Co1 Ga2 Mg1 (P21/c, monoclinic), (010) surface, t_film = 7.1 Å by HSE06 hybrid DFT (remark: doubtful: it includes the strain energy of another functional's geometry) => E_surf 1.57 J/m^2
Ag1 Rh2 Sc3 (P4/mmm, tetragonal), (110) surface, t_film = 9.0 Å by PET-OMat-S (machine-learned potential) => E_surf 1.24 J/m^2
Au1 Ni1 Pd1 Ti1 (I-4m2, tetragonal), (100) surface, t_film = 5.8 Å by r2SCAN meta-GGA => E_surf 2.11 J/m^2
Ge5S2SeTe2 (Cm), (010) surface, 4.0 Å film by WC (remark: doubtful: it includes the strain energy of another functional's geometry) => E_surf 0.32 J/m^2
SrMg2O3 (Immm), (100) surface, 6.7 Å film by HISS+SOC (remark: doubtful: it includes the strain energy of another functional's geometry) => E_surf 1.44 J/m^2
Ag1 Sr8 (I4/mmm, tetragonal), (100) surface, t_film = 20.5 Å by HSE06 hybrid DFT (remark: doubtful: it includes the strain energy of another functional's geometry) => E_surf 0.30 J/m^2
InP (indium phosphide) (P42/mnm, tetragonal), (100) surface, t_film = 17.9 Å by DFT (PBEsol) => E_surf 0.45 J/m^2; vs observed: InP (F-43m): surface energy 0.86 J/m² (single crystal, (110) face, indentation bend fracture)
Cu2 Mg4 Zn1 (R-3m, rhombohedral), (0001) surface, t_film = 7.0 Å by HSEsol (remark: doubtful: it includes the strain energy of another functional's geometry) => E_surf 0.89 J/m^2
Co1 Ge4 Mo1 (Pmc21, orthorhombic), (110) surface, t_film = 9.5 Å by DFT-LDA (remark: doubtful: it includes the strain energy of another functional's geometry) => E_surf 1.50 J/m^2
Cu3 Ni7 (C2/m, monoclinic), (100) surface, t_film = 12.3 Å by DFT (PBEsol) => E_surf 2.44 J/m^2
Mg1 Rh2 Ta1 (I4/mmm, tetragonal), (100) surface, t_film = 4.2 Å by r2SCAN meta-GGA => E_surf 1.87 J/m^2
Co1 Ni1 Pt2 (Pmm2, orthorhombic), (110) surface, t_film = 6.5 Å by DFT (PBEsol) => E_surf 2.02 J/m^2
Fe5 Pt1 (R-3m, rhombohedral), (11-20) surface, t_film = 3.9 Å by DFT (PBEsol) (remark: not the ground state) => E_surf 1.36 J/m^2
Ir2Co (C2/m), (100) surface, 9.3 Å film by r2SCAN+rVV10 (remark: doubtful: it includes the strain energy of another functional's geometry) => E_surf 3.40 J/m^2
Ga1 La1 Ni2 (R-3m, rhombohedral), (11-20) surface, t_film = 12.4 Å by HSE06 hybrid DFT (remark: doubtful: it includes the strain energy of another functional's geometry) => E_surf 1.33 J/m^2
Cu2 Ti1 (P6/mmm, hexagonal), (10-10) surface, t_film = 3.6 Å by DFT (PBEsol) => E_surf 2.34 J/m^2
As1 La1 Pt1 (I41md, tetragonal), (110) surface, t_film = 5.9 Å by DFT (PBEsol) => E_surf 1.02 J/m^2
Ca2 N2 S1 (C2/c, monoclinic), (010) surface, t_film = 5.8 Å by DFT-LDA (remark: doubtful: it includes the strain energy of another functional's geometry) => E_surf 0.88 J/m^2
Rh1 V2 W1 (P4/mmm, tetragonal), (110) surface, t_film = 4.3 Å by vdW-DF2 (remark: doubtful: it includes the strain energy of another functional's geometry) => E_surf 1.97 J/m^2
B1 Te1 Zr2 (P63/mmc, hexagonal), (11-20) surface, t_film = 9.0 Å by BEEF-vdW (remark: doubtful: it includes the strain energy of another functional's geometry) => E_surf 1.74 J/m^2
Rh1 Sn1 Y2 (P21/m, monoclinic), (100) surface, t_film = 5.8 Å by DFT (PBEsol) => E_surf 1.10 J/m^2
Ga5 Ge1 (Cmmm, orthorhombic), (010) surface, t_film = 11.9 Å by vdW-DF3-opt2 (remark: doubtful: it includes the strain energy of another functional's geometry) => E_surf 0.61 J/m^2
FeRh5Ga4 (P4/mmm), (110) surface, 8.4 Å film by SevenNet-0 (machine-learned potential) => E_surf 1.43 J/m^2
Ir1 Pt8 (I4/mmm, tetragonal), (001) surface, t_film = 3.9 Å by DFT (PBEsol) => E_surf 2.29 J/m^2